We ran ωB97M-V//r²SCAN+rVV10 on the etch step (*O)2Si(OH)2 + HF(g) + MeOH(g) → (*O)2SiF(OH) + CH3OH(g) + H2O(g) (HF replacing OH, with MeOH as the proton's relay) on α-quartz SiO$_2$(0001) with a geminal silanol density of 9.7 × 10^14 OH/cm² (1.44 nm^2 surface supercell) (remark: r2SCAN+rVV10 missed its lab check on barriers) and found that its forward activation barrier starting from the adsorbed reactant is 0.62 eV, its energy of the transition state relative to the isolated reactants is -0.36 eV, its energy barrier of the back reaction from the adsorbed products is 0.55 eV and its overall energy barrier, desorption included (largest energy rise from any state to any later state) is 0.98 eV.